Calculated properties

Q: What does r²SCAN give for Mg10Zn10Ge2Si18AsN39 (P1, no. 1)?
A: The net spin moment is 0.00 μB/atom.

Task: estimate the r²SCAN result for brownmillerite-type Sr2Fe2O5 (Ima2, no. 46).
Answer: net spin moment 0.00 μB/atom

Task: estimate the r²SCAN result for Zr3GeC2 (P63/mmc, no. 194).
Answer: net spin moment 0.00 μB/atom

Task: estimate the r²SCAN+U+rVV10 result for NaGdTi16Ge14O48 (R3, no. 146) (remark: the magnetic order is undecided).
Answer: net spin moment 0.09 μB/atom